First-principles data

DFT (r2SCAN) run on amorphous InGaZnO4, O atom (bonded to 2 In and 2 Ga; 3.59 Å from the defect) at interstitial H (charge -1; as H on metal; nearest metals Ga at 1.7 Å, Zn at 1.7 Å, Zn at 2.7 Å, Ga at 3.3 Å and Ga at 3.3 Å) (remark: not checked against measurements; a learned potential made the glass; usually not the lowest form at this charge; includes a lasting rearrangement of the glass; without the cell's charged background, about 0.2 eV higher per unit of positive charge; with the core hole its sign may differ) finished: O 1s binding energy shift in the initial-state approximation, relative to the O mean in the pristine film = -0.22 eV, defect-induced initial-state shift in the O 1s binding energy of the same atom = -0.36 eV
RPBE//r2SCAN+rVV10 run on α-AlF3(01-12) at its fivefold site, ligand transfer F* + Zn(C2H5)2 → C2H5* + ZnF(C2H5), which hands C2H5 to a top Al atom (originally bonded to 5 F), 1.92 nm² cell (remark: r2SCAN+rVV10 missed its lab check on barriers; a lower path may exist) finished: energy barrier from the adsorbed state = 0.65 eV, transition state energy with respect to the separated reactants = 1.12 eV, ETS − E_products(ads) = 0.05 eV
DFT (PBEsol) run on β-Si3N4(0001) with 6.0 NH2 and 6.0 NH per nm², band of the scissor of NH2 bonded to Si (7 modes per cell) at the reacting site before the step N-H* + MoF6 → N-MoF5* + HF, 1.5 nm² cell (remark: not checked against measurements; other bonds also changed, which the equation doesn't show; rough, from few k-points) finished: IIR per cell (in-plane, x + y) = 52 km/mol
DFT (r2SCAN) run on amorphous Ga-Zn oxide (Ga:Zn = 1:5), O atom (of a hydroxyl; neighbours Zn at 2.00 Å (which has 3 O), Zn at 2.10 Å (4 O), Zn at 2.20 Å (5 O); H at 0.990 Å; 0.99 Å from the defect) at interstitial H (charge -1; as a hydroxyl; nearest metals Zn at 2.3 Å, Zn at 2.4 Å, Zn at 2.6 Å, Ga at 2.6 Å and Zn at 2.6 Å) (remark: such values missed their lab check; a learned potential made the glass; metals trap two of the electrons, and in HSE06 such forms are almost never as stable as charge +1; includes a lasting rearrangement of the glass) finished: ¹⁷O NMR quadrupolar coupling parameter C_Q = -3.90 MHz, asymmetry parameter η of the electric field gradient tensor = 0.73
r2SCAN on HSE06 geometries run on 4H-CSi (space group P6_3mc, no. 186), complex of S replacing C and Ti replacing Si, 4H polytype, charge 0, spin 1, on the quasi-cubic site of C and the quasi-cubic site of Si, about C3v symmetry, nucleus: S with 3 Si at 2.16 to 2.17 Å and 1 Ti at 2.31 Å, part of the defect, 2.31 Å from the atom with the most spin (remark: the isotropic part lacks core polarization) finished: ³³S Fermi contact hyperfine coupling = -13.3 MHz, anisotropic ³³S hyperfine parameter b (A∥ = a + 2b) = -0.09 MHz
r2SCAN+rVV10 run on a single Fe adatom on bare GaN(10-10) (remark: this method missed its lab check on metal adatoms; a lower site may have been missed; one such structure, met by chance) finished: ΔE_ads relative to the free atom, after incorporation into or rearrangement of the surface = -3.817 eV
rev-vdW-DF2 run on C diffusion along the coincidence interface of Rh(111) with two sheets of graphene, supercell with 13:16 surface unit cells, rotation angle 13.9°, in-plane strains in graphene of -1.6% and -1.6% (remark: the same calculation in r2SCAN missed its lab check; an idealized interface) finished: excess energy of C on a substitutional site over the most favorable C configuration there = 1.02 eV, relative stability of the C interstitial (energy above the lowest-energy C state there) = 0.00 eV
PBEsol on HSE06 geometries run on rutile O2Sn (space group P4_2/mnm, no. 136), Cd replacing Sn, charge +1, spin 3/2, about C1 symmetry, nucleus: Cd with 6 O at 2.11 to 2.31 Å, part of the defect, 2.3 Å from the atom with the most spin (remark: another electronic state than HSE06's) finished: Voronoi atomic spin population ρ = 0.208 electrons
hybrid DFT (HSE06) run on Hf0.5Zr0.5O2 (polar orthorhombic Pca2₁) doped with K on 6.25% of the cation sublattice and charge-balanced by vacancies on 4.69% of O sites, zero pressure, one Hf15Zr15K2O61 SQS (remark: not checked against measurements; a more distorted form of the stress-free polar phase is lower) finished: Hill average of the bulk modulus, KH = 187 GPa, modulus of rigidity (Hill average) = 94 GPa
DFT-LDA run on polar orthorhombic (Pca21) ZrO2 with Sc on 12.5% of the cation sites and compensating vacancies on 3.12% of the O sites, (001) film at +2% biaxial strain, one quasi-random Zr28Sc4O62 cell (remark: not checked against measurements; the polar phase is strongly distorted) finished: a lattice parameter = 5.251 Å, cell length b = 5.125 Å, cell parameter c = 4.992 Å
DD-r2SCAN run on low quartz (O2Si), B at an interstitial site, N↑ − N↓ equivalent to 0 μB at q = -1 and 1 μB at q = -2, higher-lying local minimum at q = -2 (remark: such values missed their lab check) finished: optical ionization energy (vertical) for electron detrapping from charge -2 = 2.61 eV, vertical emission energy for radiative hole capture at charge state -2 = 7.97 eV
DLPNO-CCSD(T)/CBS//B3LYP-D4 plus ωB97M-V/SMD solvation run on breaking of the Si-O bond in a cluster model of SiO2, Si(OH)F2-OSiH3, on reaction with HF in the aqueous phase, no added explicit waters, c(etchant) = 1 mol dm⁻³, via an associative pathway (remark: this method missed its lab check; the change with temperature is unreliable) finished: decadic logarithm of the Eyring–Polanyi rate per bond in s⁻¹ at 80 °C with etchant at 1 mol dm⁻³ = -4.0